We ran HSE06-D3(BJ)//r2SCAN+rVV10 on the reaction O-Ni(C5H5)* + H2O → O-Ni(OH)* + CpH (co-reactant's ligand exchange; following O-H* + NiCp2 → O-Ni(C5H5)* + CpH; the grafted Ni is bonded to one O of the surface) on α-cristobalite SiO2(101) with 4.9 single silanols per nm² (1.63 nm² cell) (remark: not checked against measurements) and found that its adsorption energy before reaction (negative if bound) is -0.79 eV, its reaction energy (from the separated reactants to the separated products) is 0.64 eV, its reaction energy (from the separated reactants to the adsorbed products, before desorption) is 0.18 eV and its desorption energy of the gaseous product is 0.45 eV.

When the reaction Si-H* + CoCp(CO)2 → Si-Co(CO)2* + CpH (ligand exchange on a hydrogen-ended surface) on H-passivated Si(100)-(2×1), each dimer atom bonded to one H (cell cross-section 1.18 nm² parallel to the surface) is calculated with rev-vdW-DF2//r2SCAN+rVV10 (remark: not checked against measurements), the adsorption energy before reaction (negative if bound) is -0.39 eV, the reaction energy (from the separated reactants to the separated products) is 0.30 eV, the reaction energy (from the separated reactants to the adsorbed products, before desorption) is -0.67 eV and the desorption energy of the gaseous product is 0.97 eV.

When the reaction N-H* + Sb(OEt)3 → N-Sb(OEt)2* + EtOH (first ligand exchange) on β-Si3N4(0001), surface coverage 6.0 NH2 nm⁻² and 6.0 NH nm⁻² (cell cross-section 1.50 nm² parallel to the surface) is calculated with ωB97M-V//r2SCAN+rVV10 (remark: not checked against measurements), the adsorption energy before reaction (negative if bound) is -1.07 eV, the reaction energy (from the separated reactants to the separated products) is -0.36 eV, the reaction energy (from the separated reactants to the adsorbed products, before desorption) is -0.95 eV and the desorption energy of the gaseous product is 0.60 eV.

We ran HSE06-D3(BJ)//r2SCAN+rVV10 with a ωB97M-V cluster correction on the etch step (*Ge)(*GeH)2Ge• + Cl2(g) → (*Ge)(*GeH)2GeCl + Cl(g) (the dangling bond taking Cl from Cl2) on H-Ge(110) surface with each top Ge atom singly terminated (computational cell spanning 1.36 nm² in the surface plane) (remark: not checked against measurements; without the halogen atom's spin-orbit coupling) and found that its adsorption energy before reaction (negative if bound) is -0.23 eV.

When the etch step SOCl2(g) → Cl (on 2 Zn) + SOCl (on 1 O and 1 Zn), with the surface's Zn-O formed, and Zn-O parted (SOCl2 breaking its S-Cl bond) on clean wurtzite ZnO(10-10) surface (computational cell spanning 1.34 nm² in the surface plane) is calculated with HSE06-D3(BJ)//r2SCAN+rVV10 (remark: not checked against measurements), the adsorption energy before reaction (negative if bound) is -0.77 eV.